Calculated properties

the (20-25)[1-210] symmetric tilt grain boundary in hcp Hf
functional: r2SCAN + Landauer transport
remark: this method missed its lab check; a lower structure may exist
specific resistance: 1.64 fΩ m²
mean electron reflectivity: 47.8 %
Landauer–Büttiker conductance per unit area: 0.2913 ×10¹⁵ S/m²

the bcc Mo(110) / Ca-terminated CrB-type CaSi(010) junction, listed from the bottom up, matched at 15:6 surface cells, strained by up to 0.5%, each crystal's close-packed rows turned from the last one's by 19°
functional: r2SCAN + Landauer transport
remark: this method missed its lab check on sharp joins of pure metals; an idealized interface; a layer is distorted or partly rebuilt; may not be converged; sensitive to the cell, as the crystal has few channels; a lower structure may exist
specific resistance: 14.7 fΩ m²
mean electron reflection probability for incidence from the upper CaSi: 66.4 %
Landauer–Büttiker conductance per unit area: 0.05487 ×10¹⁵ S/m²